When manganese ditelluride [P-3m1] is calculated with r2SCAN+rVV10, the largest site-resolved magnetic moment is 3.68 Bohr magnetons, the spontaneous magnetization is 0.46 T, the Fermi-level spin polarization magnitude is 68 % and the lowest energy among non-FM spin configurations, referenced to FM is 72 meV per magnetic atom. When MnTe2 (pyrite, Pa-3) is measured, the ordered moment is 5 μB (for Mn).
We ran r2SCAN on sodium metaphosphate [I41/a] and found that its bulk modulus B is 45 GPa.
When Ta6AlBi [P4/mmm] is calculated with r2SCAN, the enthalpy of formation is -0.1 eV atom⁻¹.
We ran r2SCAN+rVV10 on the (112) surface plane of LaCuBi2 [P4/nmm] and found that its E_vac − E_F is 4.0 eV.